Calculated properties

Ca2InPN4 (space group Pmn21, no. 31)
functional: r2SCAN+D4
remark: without LO-TO splitting
highest zone-center phonon: 938 cm-1

LaNiCuSi2 (space group I-4m2)
functional: BLYP
formation energy: -0.6 eV/atom